DFT results

crystal  space group  method  result  experimental value
LaIr2B2  Fddd  r2SCAN meta-GGA  current spin polarisation (positive for majority spin) 0.0 %; min. plasma freq. over all directions 2.95 eV; largest principal value of the plasma frequency tensor 4.47 eV; ρ × λ 17.4 10⁻¹⁶ Ω m²; resistivity × electron MFP, best axis 12.6 10⁻¹⁶ Ω m²; ρλ figure of merit along the least favorable axis 23.6 10⁻¹⁶ Ω m²  -
Th2Ge  I4/mcm  r2SCAN meta-GGA  electron-phonon resistivity at 300 K 21.8 μΩ·cm  -
α-CaF<sub>2</sub>  -  r2SCAN meta-GGA  theoretical density 3.22 g/cm3; decomposition energy ΔE<sub>d</sub> (compound minus competing phases) -1389 meV per atom; crystal binding energy relative to isolated atoms 5.53 eV per atom  density = 3.18 g/cm³ (cubic, 293 K), cohesive energy = 370.6 kcal/mol
GaTeCl  Pnnm  r2SCAN meta-GGA  electronic dielectric constant 5.50  -
strontium yttrium selenide SrY<sub>2</sub>Se<sub>4</sub>  P2/m  r²SCAN+rVV10  ΔE<sub>f</sub> -2.24 eV per atom  -
cotunnite HfO2  Pnma  r2SCAN meta-GGA  electronic dielectric permittivity ε<sub>el</sub> (r2SCAN meta-GGA) 5.32  HfO2 (phase not stated): electronic permittivity = 4 (refractive index squared)
sodium palladium bismuth antimonide Na<sub>8</sub>PdBi<sub>7</sub>Sb<sub>2</sub>  Pmma  r²SCAN+rVV10  theoretical density 6.91 g/cm3; decomposition energy ΔE<sub>d</sub> (compound minus competing phases) 38 meV per atom; crystal binding energy relative to isolated atoms 2.41 eV per atom; total density of states (TDOS) at E<sub>F</sub> 0.36 per eV per atom  -
palladium iridium telluride Pd<sub>2</sub>IrTe<sub>4</sub>  P2/m  r²SCAN+rVV10  volume 23.0 Å^3/atom  -